Computed values

Crystal	Space group	Theory	Result
LiPd2Cu	Fm-3m	DFT (r2SCAN)	net spin moment 0.00 Bohr magnetons per atom
sodium stannite	C2/m	DFT-PBE	net spin moment 0.00 Bohr magnetons per atom
Cs2GeI6	Fm-3m	DFT (r2SCAN)	calculated density 4.63 g cm⁻³; decomposition energy ΔEd (compound minus competing phases) 49 meV per atom; energy of cohesion 2.34 eV atom⁻¹
GdAuS2	C2/m	DFT (r2SCAN)	formation energy from the elements -1.46 eV atom⁻¹